Simulation summary

crystal, space group, system, expt., functional, result
GeP, -, sheet, -, PBE, a-axis lattice constant 3.662 Å; unit cell dimension b 21.46 Å; height difference Δz between the highest and lowest atoms 4.977 Å
cubic silver orthophosphate, -, -, "a = 6.01 Å (H2_1, diffraction), density 6.37 g/cm³ (cubic, 298 K)", PBEsol, a-axis lattice constant 5.972 Å; density 6.527 g cm⁻³; average nearest-neighbor distance 1.856 Å; mean nearest-neighbour (NN) distance of phosphorus for a coordination number of 4 1.562 Å
InAlAs2, P1, -, -, r2SCAN, a-axis lattice constant 4.149 Å; unit cell dimension b 6.822 Å; c 11.00 Å
Hf5Sb4, P63/mcm, -, -, PBE, a-axis lattice constant 8.780 Å; c 5.901 Å
YSc4N5, C2/m, -, -, PBE, a-axis lattice constant 10.79 Å; unit cell dimension b 3.253 Å; c 7.982 Å
Sc2In2AlN5, R3m, "Sn substituting for In (site 2 of 2), 25% Sn", -, PBEsol, a-axis lattice constant 3.164 Å; c 38.92 Å; mean distance between the dopant and its 6 nearest neighbours 2.256 Å; atomic volume change ΔΩ/Ω0 0.704 %
MnS, R-3m, "Cd substituting for Mn, 1 in 14", -, PBE, a-axis lattice constant 3.662 Å; c 8.894 Å; mean distance between the dopant and its 6 nearest neighbours 2.675 Å; atomic volume change ΔΩ/Ω0 2.026 %
SnGe, Pmma, -, -, PBEsol, a-axis lattice constant 4.304 Å; unit cell dimension b 4.321 Å; c 6.145 Å; density 5.561 g cm⁻³; average nearest-neighbor distance 2.591 Å; smallest separation between two non-hydrogen atoms 2.536 Å
yttrium nitride, -, "(001) slab, about 12 Å thick", -, LDA, a-axis lattice constant 3.401 Å; average nearest-neighbor distance 2.329 Å; height difference Δz between the highest and lowest atoms 9.506 Å
TiSnS4, P2/m, -, -, PBE+D3(BJ), a-axis lattice constant 5.582 Å; unit cell dimension b 3.522 Å; c 6.240 Å; density 3.992 g cm⁻³; average nearest-neighbor distance 2.466 Å; β (conventional cell) 91.22 degrees
CoNi3O4, Cmmm, -, -, PBE, a-axis lattice constant 6.020 Å; unit cell dimension b 8.428 Å; c 2.995 Å
diamond cubic Si, Fd-3m, -, "a = 5.42 Å (298 K), density 2329 kg/m³ (diamond cubic, 298 K)", PBE, a-axis lattice constant 5.469 Å; density 2.281 g cm⁻³; average nearest-neighbor distance 2.368 Å; smallest separation between two non-hydrogen atoms 2.368 Å